Calculated properties

r2SCAN run on CaGeSr in P-62m finished: lattice constant a = 8.091 Å, lattice constant c = 4.863 Å, density = 3.620 g/cm³, mean distance to the nearest neighbour = 3.179 Å, shortest distance between two atoms = 3.051 Å
PBEsol run on Fe2VW in P4/mmm, (1 1 0) surface, film thickness 3.9 Å (remark: doubtful) finished: work function = 4.31 eV
HSE06 run on orthorhombic lanthanum orthotantalate, niobium replacing lanthanum (Nb_La), substituted fraction x = 1/4 (remark: doubtful: differences from other cells or methods may come from unequal k-meshes, smearings or other settings) finished: largest spin moment on one atom = 1.157 μB
mTASK run on Hf3S2Se6Zr in Pm, 2D sheet, 2L finished: electron affinity = 4.60 eV
PET-OMat-S (machine-learned potential) run on AgAuBaS2 in C2/m, cadmium replacing gold (Cd_Au), substituted fraction x = 1/6 finished: substitution energy = 0.12 eV
N12 run on Bi2CuY in P4/nmm, (1 0 0) surface, film thickness 9.0 Å (remark: doubtful: it includes the strain energy of another functional's geometry) finished: surface energy = 0.76 J/m²
HSE06 run on LiSbO3 in R-3c, (11-20) surface, 5.2 Å film finished: mean distance to the nearest neighbour = 1.918 Å, distance between the film's outermost nuclei = 4.576 Å, shortest distance between two atoms = 1.837 Å
LDA run on In2TaTi in P4/mmm, (1 1 0) surface, film thickness 8.3 Å (remark: doubtful: it includes the strain energy of another functional's geometry) finished: surface energy = 1.59 J/m²
r2SCAN+SOC run on BiPd14Pt in Amm2, neutral platinum antisite on the palladium site (Pt_Pd) (site 2 of 7), 32-site supercell finished: density of states within about 0.4 eV of the Fermi level = 1.398 states/eV per atom
LDA run on InGa2P3 in Pm, Se substituting for P (site 6 of 6), 1 in 12 (remark: doubtful: it includes the strain energy of another functional's geometry) finished: substitution energy = 0.32 eV
PBEsol run on Fe4P2Sc in P42/mnm, (0 0 1) surface, film thickness 7.0 Å finished: magnetic moment = 0.87 μB per atom
HSEsol run on AgO6Sr5 in C2/m, (0 1 0) surface, film thickness 15.8 Å finished: calculated band gap = 0.00 eV
r2SCAN run on AuCu2La in R3m, (11-20) surface, film thickness 4.3 Å finished: surface energy = 1.15 J/m²
PBEsol run on ordered In0.25Ga0.75P in Amm2, zinc replacing indium (Zn_In), substituted fraction x = 1/4 finished: substitution energy = 0.29 eV
HSE06 run on Hf3In3Zr in P63/m, (0001) surface, film thickness 10.0 Å (remark: doubtful: it includes the strain energy of another functional's geometry) finished: surface energy = 1.34 J/m²
r2SCAN+rVV10 run on Mo3Nb2Ta in Cmmm, manganese replacing molybdenum (Mn_Mo) (next to 4 Mo and 4 Nb), substituted fraction x = 1/12 finished: substitution energy = 0.82 eV